DFT results

formula	symmetry	method	ΔH_mix relative to Sr2SiO4 (P21/c) and Sr2GeO4 (P21/c) [meV per atom]
Sr8Si3GeO16	P1	HSE	2.814